DFT results

crystal  symmetry  case  functional  remark  result
dissociation step N2* → 2N* on the silicon-terminated (011) surface of PtSi (indexed with b < a < c)  -  -  harmonic transition-state theory on RPBE//rev-vdW-DF2  a structure isn't fully relaxed; the surface itself rearranges; a much lower path may exist  log10 of the forward rate constant in s⁻¹ (200 °C) -28.6; log10 of the forward rate constant in s⁻¹ (300 °C) -22.0; log10 of the forward rate constant in s⁻¹ (400 °C) -17.3; log10 of the reaction probability per collision from the gas (300 °C) -35.6
reaction Ir(CH2CHCH2)* → Ir* + CH2CHCH2* on IrAl(110)  -  -  non-spin-polarized r2SCAN+rVV10//rev-vdW-DF2  the same calculation in rev-vdW-DF2 missed its lab check; these minima needn't be the lowest  forward barrier from the local minimum just before the transition state 0.633 eV; reverse barrier from the local minimum just after the transition state 0.261 eV
adsorbate-free Ru (0001) facet  -  C atom (bonded to 3 H and C; one of 2 alike) of intact adsorbed SiMe3(NEt2), at a coverage of 0.99/nm²  r2SCAN ΔSCF on r2SCAN+rVV10 geometries  not checked against measurements; the hole is probably overscreened in this small cell; a charge-transfer final state, so the main line may lie higher  core-level C 1s binding-energy shift (relative to C bonded to 3 H and C in gaseous SiMe3(NEt2), after adding the adsorbate-free surface's work function) 0.21 eV; final-state (screening) part of the C 1s shift (relative to C bonded to 3 H and C in gaseous SiMe3(NEt2), after adding the adsorbate-free surface's work function) -1.78 eV
clean monoclinic HfO2(-111) surface  -  etch step SF4(g) → F (on 1 Hf) + SF3 (on 2 Hf and 1 O) (SF4 breaking its S-F bond), 1.31 nm² supercell  HSE06-D3(BJ)//r2SCAN+rVV10  not checked against measurements  reaction energy (from the separated reactants to the product) -2.86 eV
the gas-phase dissociative ionization e⁻ + TaCl(OH) → Ta(OH) + Cl⁺ + 2 e⁻  -  -  PBE0-D3(BJ)//ωB97X-D3(BJ)  not checked against measurements; a ground state's spin is unsure  thermochemical threshold energy at 0 K 18.30 eV
zinc blende Al0.75Sc0.25N with P on 8.33% of the anion sites  -  stress-free, one quasi-random Al36Sc12P4N44 cell  DFT (LDA)  not checked against measurements  energy relative to the wurtzite phase 109.5 meV per formula unit
Mo(110) surface with a 1/2 ML (2×1) oxygen overlayer in threefold sites  -  Si atom (bonded to 2 H and 2 I) of intact adsorbed SiH2I2, at a coverage of 0.89/nm²  RPBE ΔSCF on r2SCAN+rVV10 geometries  not checked against measurements; at best metastable, as a reacted form is lower  core-level Si 2p3/2 binding-energy shift (relative to Si bonded to 2 H and 2 I in gaseous SiH2I2, after adding the adsorbate-free surface's work function) -1.65 eV
an isolated pair of neutral F and Pb atoms  -  lowest electronic state found, relative to the separate atoms  scalar-relativistic ωB97M-V  not checked against measurements  interaction energy (0.25 Å apart) 7159.1 eV; interaction energy (0.3 Å apart) 4613.8 eV; interaction energy (0.35 Å apart) 3115.9 eV; interaction energy (0.4 Å apart) 2188.3 eV; interaction energy (0.45 Å apart) 1577.8 eV; interaction energy (0.5 Å apart) 1156.2 eV
solid Cu(C8H13N2)2 (C8H13N2 has SMILES CN=C(C)C=C1CCC[N-]1)  -  molecular crystal, space group Pbca, 8 formula units per primitive cell, an ordered model of a disordered crystal  r2SCAN-D4//rev-vdW-DF2  the same calculation in rev-vdW-DF2 missed its lab check on differences between like compounds  static sublimation energy (no vibrations) 135.2 kJ/mol; sublimation enthalpy at 298 K (estimated as the static energy minus 2RT) 130.2 kJ/mol; D4 dispersion part of the static sublimation energy 85.9 kJ/mol
the gas-phase reaction ReF6 + H2O → ReF5(OH) + HF  -  -  transition-state theory on PBE0-D3(BJ)  not checked against measurements; spin-orbit coupling is treated only roughly; the barrier from the reactants' complex may be much higher  log10 of the rate per molecule in s⁻¹ under 100 Pa of the co-reactant (200 °C) -4.7; log10 of the rate per molecule in s⁻¹ under 100 Pa of the co-reactant (300 °C) -3.4; log10 of the rate per molecule in s⁻¹ under 100 Pa of the co-reactant (400 °C) -2.6
2-atom W cluster on TiN(111), with a full layer of O in the places of the next N, and H on one O in three  -  best structure from the search, no reaction with the substrate  r2SCAN+rVV10  this method missed its lab check; rests on an intact structure that is metastable against reacting with the surface; an idealized termination  binding energy per atom against isolated adatoms (positive if bound) 0.76 eV; energy to detach one atom as an isolated adatom 1.52 eV; energy per atom relative to the bulk metal 5.08 eV; binding energy per atom against free atoms (positive if bound) 3.28 eV
ZnInGaO4  R3m  Li on Zn's site, with the pure elements as reservoirs  r2SCAN with HSE06 band edges  not checked against measurements  formation energy with Fermi level in mid gap 0.75 eV; most stable charge with Fermi level in mid gap -1 e
L12 scandium trialuminide  -  substitutional phosphorus on the scandium site (P_Sc)  DFT-r2SCAN  not checked against measurements  relaxation volume 4.5 Å³; slope of the formation energy with tensile biaxial strain in the (001) plane (minimum over orientations) -79 meV/%; slope of the formation energy with tensile biaxial strain in the (001) plane (maximum over orientations) -23 meV/%; slope of the formation energy with tensile strain under uniaxial stress along [100] (minimum over orientations) -33 meV/%; slope of the formation energy with tensile strain under uniaxial stress along [100] (maximum over orientations) 14 meV/%
gas-phase reaction Ru2Cl4(CO)6 → Ru2Cl4(CO)5 + CO  -  -  optB88-vdW//PBE0-D3(BJ)  the same calculation in ωB97M-V missed its lab check  reaction enthalpy at 298 K 62.1 kJ/mol
gas-phase dissociative ionization e⁻ + Zr(MeCp)2Me → Zr(MeCp)2⁺ + CH3 + 2 e⁻  -  -  ωB97M-V//ωB97X-D3(BJ)  not checked against measurements  thermochemical threshold energy at 0 K 8.03 eV
the gas-phase dissociative ionization e⁻ + ZrEtCl3 → ZrEtCl2⁺ + Cl + 2 e⁻  -  -  r2SCAN-D4//ωB97X-D3(BJ)  not checked against measurements  thermochemical threshold energy at 0 K 11.84 eV